DFT-r2SCAN run on InGaZnO₄ in the R3m structure with 11.1% Al occupancy of the In positions (dopant density 1.4×10²¹ cm⁻³), crystal with Ga and Zn in separate layers, periodic array of neutral dopants, at the undoped r2SCAN lattice, site symmetry m (remark: not checked against measurements; the cell's shape limits the site symmetry) finished: mean nearest-neighbor distance of Al = 1.990 Å, shortest nearest-neighbor distance of Al = 1.980 Å, longest nearest-neighbor distance of Al = 2.008 Å, displacement of Al from the lattice site = 0.01 Å, mean nearest-neighbor distance of the replaced atom in the undoped host = 2.188 Å
DFT-r2SCAN run on 4H-SiC (P63mc) with Al on 1.56% of the Si sites (7.6×10²⁰ cm⁻³), periodic array of neutral dopants, site beside 4 C (hexagonal), at the undoped r2SCAN lattice, site symmetry 3m (remark: not checked against measurements; another form is close in energy, and other methods may prefer it) finished: mean nearest-neighbor distance of Al = 1.975 Å, shortest nearest-neighbor distance of Al = 1.974 Å, longest nearest-neighbor distance of Al = 1.975 Å, displacement of Al from the lattice site = 0.01 Å, mean nearest-neighbor distance of the replaced atom in the undoped host = 1.888 Å, mean linear lattice strain if the cell were freed = 0.088 %